8-formula-unit CaTiO3 perovskite supercell with 2 Sn substituted for Ti, one special quasirandom structure, stress-free
functional: HSE06 on r2SCAN+rVV10 geometries
remark: not checked against measurements
energy with respect to 0.75 CaTiO3 + 0.25 CaSnO3 in their perovskite phases: 33.1 meV per formula unit